DFT results

* TaMoC2 [Imm2]: PBE density of states within about 0.2 eV of the Fermi level 0.587 states/eV per atom, mean Fermi velocity 3.327 10⁵ m/s
* trigonal S2Se2SnV [No. 156], +0.8% isotropic strain within the (0001) plane: r2SCAN+rVV10 density of states within about 0.2 eV of the Fermi level 0.375 states/eV per atom, spin polarisation near the Fermi level 76.98 %, largest spin moment on one atom 1.420 μB
* rhombohedral ordered Ge0.2Sn0.8 [No. 166]: PBEsol density of states within about 0.2 eV of the Fermi level 0.078 states/eV per atom
* tetragonal CNNb2 [No. 129], uniaxial strain ε = -2.4% along [001]: LDA density of states within about 0.2 eV of the Fermi level 0.420 states/eV per atom
* tetragonal BiGaTe2Zr2 [No. 115]: LDA (remark: doubtful) density of states within about 0.2 eV of the Fermi level 0.216 states/eV per atom
* tetragonal Sb [No. 141]: WC density of states within about 0.2 eV of the Fermi level 0.532 states/eV per atom, mean Fermi velocity 13.71 10⁵ m/s
* orthorhombic AgCo2Ni [No. 25]: PBE density of states within about 0.2 eV of the Fermi level 1.171 states/eV per atom, mean Fermi velocity 2.363 10⁵ m/s, spin polarisation near the Fermi level -71.01 %, largest spin moment on one atom 1.803 μB
* orthorhombic CN3Nb3V [No. 25], uniaxial strain ε = -2% along [010]: r2SCAN density of states within about 0.2 eV of the Fermi level 0.511 states/eV per atom
* tetragonal BiMgReSb [No. 139], at 3 GPa: AM05 density of states within about 0.2 eV of the Fermi level 0.784 states/eV per atom
* trigonal AsGa3N2 [No. 156], +0.5% isotropic strain within the (0001) plane: r2SCAN density of states within about 0.2 eV of the Fermi level 0.083 states/eV per atom, energy relative to the unstrained cell 0.588 meV/atom, mean in-plane stress, positive in tension 1.334 GPa
* hexagonal AlC2ZnZr4 [No. 187]: PBE density of states within about 0.2 eV of the Fermi level 0.654 states/eV per atom
* LaAgO3 [Pm-3m], at 15 GPa: r2SCAN density of states within about 0.2 eV of the Fermi level 0.154 states/eV per atom
* orthorhombic N4NbZr3 [No. 65]: WC density of states within about 0.2 eV of the Fermi level 0.375 states/eV per atom
* monoclinic Nb3Sc [No. 10], uniaxial strain ε = -3% along [100]: PBEsol density of states within about 0.2 eV of the Fermi level 1.283 states/eV per atom, uniaxial stress, positive in tension -2.448 GPa
* rhombohedral AlAsGaN [No. 160]: PBE+D3(BJ) density of states within about 0.2 eV of the Fermi level 0.152 states/eV per atom, mean Fermi velocity 4.806 10⁵ m/s
* trigonal CoRh [No. 156], +2.4% equibiaxial strain in (0001), other strain components zero: PBEsol density of states within about 0.2 eV of the Fermi level 1.381 states/eV per atom, mean Fermi velocity 2.790 10⁵ m/s, spin polarisation near the Fermi level -11.87 %, largest spin moment on one atom 1.699 μB, energy relative to the unstrained cell 25.35 meV/atom, mean in-plane stress, positive in tension 13.16 GPa
* B27 SiTi, uniaxial strain ε = +1.5% along [001]: r2SCAN density of states within about 0.2 eV of the Fermi level 0.292 states/eV per atom
* hexagonal OTeW [No. 187]: r2SCAN density of states within about 0.2 eV of the Fermi level 0.234 states/eV per atom
* monoclinic CHf2N4Nb3 [No. 8], [001], [010] shear strain component = +3%: PBEsol density of states within about 0.2 eV of the Fermi level 0.359 states/eV per atom, energy relative to the unstrained cell 6.625 meV/atom, shear stress 6.369 GPa
* tetragonal CNNbTa [No. 123], +1.2% isotropic strain within the (100) plane: LAK density of states within about 0.2 eV of the Fermi level 0.382 states/eV per atom, mean Fermi velocity 8.731 10⁵ m/s
* orthorhombic NbSi4TiV2 [No. 25]: r2SCAN density of states within about 0.2 eV of the Fermi level 0.498 states/eV per atom
* monoclinic HfPtTe4 [No. 10]: r2SCAN+rVV10 density of states within about 0.2 eV of the Fermi level 0.271 states/eV per atom
* monoclinic ordered W0.5Mo0.5Si2 [No. 12], +2.25% equibiaxial strain in (001), other strain components zero: PBEsol density of states within about 0.2 eV of the Fermi level 0.113 states/eV per atom
* orthorhombic CuGaO2 [No. 36], at 7.5 GPa: LDA (remark: doubtful) density of states within about 0.2 eV of the Fermi level 0.119 states/eV per atom